| Crystal | Space group | Theory | Result |
|---|---|---|---|
| Li2CeSc2Se6 | No. 12 | r2SCAN meta-GGA | r2SCAN band gap without spin-orbit coupling 0.99 eV |
| Sr4BiO7 | No. 4 | HSE06 hybrid DFT | maximum absolute local magnetic moment on O (atomic-sphere integration) 0.85 μB |
| C10H10Br2O2 | Cc | r²SCAN+rVV10 | electron mass parallel to the c-axis 2.1 m_0; effective mass of electrons normal to the (100) plane 31 m_0 |
| Ta2RhSi2 | C2/m | r2SCAN meta-GGA | reflectivity at 450 nm 48 %; reflectivity at 550 nm 52 %; reflectivity at 633 nm 53 %; reflectivity at 650 nm 53 % |
| Cs3AsSe4 | Pnma | r²SCAN+rVV10 | electron DOS mass m_de 1.2 m_0; conduction band effective density of states N_c at 300 K 3.3e+19 cm⁻³; energy separation to the next conduction band 0.00 eV; hole effective mass m_h* 6.9 m_0; m*_DOS,h 6.4 m_0; N_V (300 K) 4.1e+20 cm⁻³ |
| BaAgZnGe2 | No. 119 | r2SCAN meta-GGA | PDOS(E_F) of barium 5d orbitals per eV per atom of Ba 0.33; PDOS(E_F) of silver 4d orbitals per eV per atom of Ag 0.074; PDOS(E_F) of zinc 3d orbitals per eV per atom of Zn 0.010; PDOS(E_F) of germanium 4s orbitals per eV per atom of Ge 0.026; PDOS(E_F) of germanium 4p orbitals per eV per atom of Ge 0.40 |
| BaNi2Al | Pmmn | r2SCAN meta-GGA | imaginary part of the dielectric constant due to interband transitions at 3 eV 9.0; imaginary part of the dielectric constant due to interband transitions at 5 eV 4.4 |
| Pt2GaSn | No. 187 | r2SCAN meta-GGA | tin 5s occupation number per atom 1.4; DOS-weighted average of E − E_F over occupied Sn 5s states -7.84 eV; tin 5p occupation number per atom 2.4; DOS-weighted average of E − E_F over occupied Sn 5p states -4.09 eV |
| TaNi12In3 | P4/mmm | r2SCAN meta-GGA | volume 12.4 Å³ per atom |
| Mn3Sb(PO4)6 | No. 146 | r²SCAN+U | mean atoms-in-molecules (AIM) charge on Mn 2.17 e; mean atoms-in-molecules (AIM) charge on Sb 3.32 e; mean atoms-in-molecules (AIM) charge on P 3.90 e; mean atoms-in-molecules (AIM) charge on O -1.39 e |
| Ta4Pd3Se16 | No. 12 | r²SCAN+rVV10 | ρλ figure of merit along the worst transport axis 297 ×10⁻¹⁶ Ω m² |
| Sc3InB4 | No. 47 | r2SCAN meta-GGA | L* (CIELAB colour) 72; a* -2; CIE 1976 b* coordinate 1; chroma C* 2 |
| dittmarite-type KMgPO4·H2O | - | r2SCAN meta-GGA | density 2.69 g/cm³ |
| Ba8As5H | No. 82 | r²SCAN+rVV10 shifted to the HSE06 gap | calculated absorption edge offset above E_g 0.04 eV; direct-transition absorption onset at α = 10 × 10⁴ cm⁻¹ 2.07 eV; α_direct at λ = 589 nm 12 per μm; ideal solar cell efficiency for a 0.5 μm thick absorber with direct absorption only 25.1 % |
| AgIrO4 | No. 2 | r2SCAN meta-GGA | volume 12.6 Å³ per atom |
| La2YCoIn | No. 123 | r2SCAN meta-GGA | EFG V_zz (Co) -10.7 ×10²¹ V/m²; η_Q(Co) 0.00; unsigned quadrupole coupling constant (QCC) of Co 108 MHz; frequency of the uppermost Co NQR line 23.2 MHz; EFG V_zz (In) -0.98 ×10²¹ V/m²; η_Q(In) 0.00 |